Calculated properties

| Compound | System | Theory | Remark | Initial-state O 1s binding-energy shift (relative to its element's mean in the defect-free film) [eV] | Initial-state O 1s binding-energy shift (relative to the same atom without the defect) [eV] |
|---|---|---|---|---|---|
| a-InGaZnO4 | O atom (bonded to 2 In and 1 Zn; 3.53 Å from the defect) at an O vacancy (charge +2; the missing O was bonded to 1 In, 1 Ga and 1 Zn; nearest metals Ga at 2.1 Å, Zn at 2.1 Å, In at 2.5 Å, Ga at 3.0 Å and Zn at 3.4 Å) | r2SCAN meta-GGA | not checked against measurements; a learned potential made the glass; without the cell's charged background, about 0.2 eV higher per unit of positive charge; with the core hole its sign may differ | -0.31 | 0.34 |
| amorphous oxide with a metal composition of In:Ga:Zn = 1:3:2 | O atom (bonded to 1 In and 2 Zn; 3.97 Å from the defect) at interstitial H (charge +1; as a hydroxyl; nearest metals Zn at 2.4 Å, Zn at 2.5 Å, In at 2.6 Å, Ga at 2.6 Å and In at 2.7 Å) | r2SCAN meta-GGA | not checked against measurements; a learned potential made the glass; without the cell's charged background, about 0.2 eV higher per unit of positive charge; with the core hole its sign may differ | -0.97 | -0.01 |
| a-Ga2O3 | O atom (bonded to 3 Ga; 3.67 Å from the defect) at interstitial H (charge -1; as a hydroxyl; nearest metals Ga at 2.4 Å, Ga at 2.7 Å, Ga at 2.8 Å, Ga at 2.9 Å and Ga at 3.1 Å) | r2SCAN meta-GGA | not checked against measurements; a learned potential made the glass; metals trap two of the electrons, and in HSE06 such forms are almost never as stable as charge +1; without the cell's charged background, about 0.2 eV higher per unit of positive charge; with the core hole its sign may differ | 0.01 | -0.05 |
| amorphous In-Ga-Zn oxide (In:Ga:Zn = 4:2:3) | O atom (bonded to 1 In, 1 Ga and 2 Zn; 3.44 Å from the defect) at interstitial H (charge -1; as a hydroxyl; nearest metals Zn at 2.4 Å, Ga at 2.5 Å, Zn at 3.0 Å, In at 3.2 Å and Ga at 3.3 Å) | r2SCAN meta-GGA | not checked against measurements; a learned potential made the glass; it may ionize in a larger cell; metals trap two of the electrons, and in HSE06 such forms are almost never as stable as charge +1; includes a lasting rearrangement of the glass; without the cell's charged background, about 0.2 eV higher per unit of positive charge; with the core hole its sign may differ | 0.02 | -0.22 |
| amorphous oxide with a metal composition of In:Ga:Zn = 2:1:2 | O atom (bonded to 3 In and 1 Zn; 2.83 Å from the defect) at an O vacancy holding two H (charge 0; as two H on metals; the missing O was bonded to 2 In, 1 Ga and 1 Zn; nearest metals Zn at 1.9 Å, In at 2.2 Å, Ga at 2.3 Å, In at 2.6 Å and Zn at 3.1 Å) | r2SCAN meta-GGA | not checked against measurements; a learned potential made the glass; includes a lasting rearrangement of the glass; with the core hole its sign may differ | 0.37 | 0.21 |
| amorphous oxide with a metal composition of In:Ga:Zn = 1:2:1 | O atom (neighbours Ga at 1.83 Å (which has 4 O), Zn at 1.95 Å (4 O), In at 2.21 Å (6 O), Zn at 2.26 Å (4 O); 2.95 Å from the defect) at an O vacancy (charge 0; the missing O was bonded to 1 In, 1 Ga and 1 Zn; nearest metals Ga at 1.6 Å, Zn at 1.8 Å, In at 2.0 Å, Zn at 3.4 Å and Ga at 3.5 Å) | r2SCAN meta-GGA | not checked against measurements; a learned potential made the glass; with the core hole its sign may differ | 0.03 | 0.23 |